DFT results

rock-salt MgO with 8 Be for Mg in 16 formula units, one quasi-random cell, stress-free, space group P1 / r2SCAN+rVV10 (remark: not checked against measurements; the rock-salt cell is probably only metastable) / average Be bond length 1.584 Å / shortest Be–X bond (X = any bonded atom) 1.520 Å / Be effective coordination number 3 / maximum Be displacement from the ideal position 1.20 Å / average Mg bond length 2.061 Å / shortest Mg–X bond (X = any bonded atom) 1.922 Å
rutile TiO2 with 1 Be for Ti and 2 Sb for Ti in 8 formula units, lowest arrangement found, stress-free, space group P1 / r2SCAN+rVV10 (remark: not checked against measurements; the rutile cell is partly reconstructed) / average Be bond length 1.617 Å / shortest Be–X bond (X = any bonded atom) 1.577 Å / Be effective coordination number 3.4 / maximum Be displacement from the ideal position 1.45 Å / average Sb bond length 1.985 Å / shortest Sb–X bond (X = any bonded atom) 1.916 Å